First-principles data

r2SCAN molecular dynamics predicts that one impact of a neutral 25 eV Ar atom on hydroxylated monoclinic HfO2(-111), with 2.3 terminal OH and 2.3 bridging OH per nm², after adding 3.1 HF per nm² (at normal incidence, lateral offsets 0.31 Å from Hf (2.1 Å down from the top) and 1.68 Å from O (1.6 Å down from the top), surface at 0 K) (remark: one trajectory, not a mean) has an energy of the most energetic Hf recoil in the target of 9.67 eV, an energy of the most energetic H recoil in the target of 0.12 eV and an energy of the most energetic F recoil in the target of 0.08 eV.